DFT results

Li$_2$LaSbTe$_3$S [Pm, no. 6]
functional: r2SCAN
mean distance from the Li site to its first shell of neighbours: 2.977 Å

Li$_5$PS$_4$Cl$_2$ [Amm2, no. 38]
functional: PBEsol
remark: doubtful: a label or description may not fit the structure that was computed
mean distance from the Li site to its first shell of neighbours: 2.431 Å